Crystal  Space group  System  Method  Remark  Result
Fe3PbSb2  P-6m2  -  PBEsol+SOC  -  magnetic moment 1.24 μB per atom
HfTi3Mo2Pt2  I4mm  -1.2% biaxial strain in the (110) plane  PET-OMat-S (machine-learned potential)  without LO-TO splitting  highest zone-center phonon 287 cm⁻¹